Computed values

SnTi3(111) surface (#221), 4.8 Å thick film; PBE; surface energy: 1.43 J/m2
beta-tin Si(110) surface (#141), 10.2 Å thick film; LDA (remark: doubtful: it includes the strain energy of another functional's geometry); surface energy: 1.42 J/m2; vs measured: Si (Fd-3m): surface energy 1.81 J/m² (single crystal, (110) face, double cantilever beam)
HfSi4Ti(110) surface (#22), 4.3 Å thick film; rev-vdW-DF2 (remark: doubtful: it includes the strain energy of another functional's geometry); surface energy: 2.07 J/m2
Al2AsP(11-20) surface (#160), 9.9 Å thick film; PW91 (remark: doubtful: it includes the strain energy of another functional's geometry); surface energy: 0.80 J/m2
CdMgO6Zn4(010) surface (#8), 5.0 Å thick film; vdW-DF-cx (remark: doubtful: it includes the strain energy of another functional's geometry); surface energy: 1.30 J/m2
HfSi2Zr(010) surface (#26), 5.2 Å thick film; LDA (remark: doubtful: it includes the strain energy of another functional's geometry); surface energy: 2.61 J/m2
SeZn(110) surface, 9.8 Å thick film; revPBE (remark: doubtful: it includes the strain energy of another functional's geometry); surface energy: 0.19 J/m2; vs measured: surface energy 0.6 J/m² ((110) face, fracture energy, fracture experiments)
NiPtSi(11-20) surface (#156), 3.9 Å thick film; r²SCAN+rVV10 (remark: doubtful: it includes the strain energy of another functional's geometry); surface energy: 2.08 J/m2
rock-salt SSr(001) surface, 12.1 Å thick film; LDA; surface energy: 0.59 J/m2
AlCu (P-6m2), (11-20) surface, 8.3 Å film; PBEsol (remark: doubtful: the k-mesh, or the interpolation on it, may be too coarse); surface energy: 1.29 J/m2
Ga3As2P (I-4m2), (100) surface, 8.0 Å film; PET-OMAD-S (machine-learned potential); surface energy: 0.70 J/m2
Al2CuRu(110) surface (#123), 4.3 Å thick film; r2SCAN; surface energy: 1.87 J/m2
Fe2GaPrSb(100) surface (#107), 8.2 Å thick film; SevenNet-l3i5 (machine-learned potential); surface energy: 0.94 J/m2
GaN2Sc(11-20) surface (#156), 6.7 Å thick film; PBEsol; surface energy: 1.46 J/m2
C3Si2Ta(11-20) surface (#156), 6.3 Å thick film; PBEsol; surface energy: 2.25 J/m2
CoFeScTa(110) surface (#99), 8.7 Å thick film; r2SCAN (remark: doubtful: it includes the strain energy of another functional's geometry); surface energy: 2.23 J/m2